Computed values

[transition-state theory on HSE06-D3(BJ)//r2SCAN+rVV10 with a CCSD(T) cluster correction] bare siloxane-terminated α-quartz SiO₂(0001), reaction H2 → H* + H* (dissociative adsorption), in-plane supercell area of 1.44 nm² (remark: r2SCAN+rVV10 missed its lab check on barriers; another bond may react more easily; may be largely strain): log10 of the rate of crossing the barrier in s⁻¹ (from the gas at 1 Torr, per free site, 100 °C) = -42.5, log10 of the rate of crossing the barrier in s⁻¹ (from the gas at 1 Torr, per free site, 200 °C) = -32.6, log10 of the rate of crossing the barrier in s⁻¹ (from the gas at 1 Torr, per free site, 300 °C) = -26.3, log10 of the rate of crossing the barrier in s⁻¹ (from the gas at 1 Torr, per free site, 400 °C) = -21.8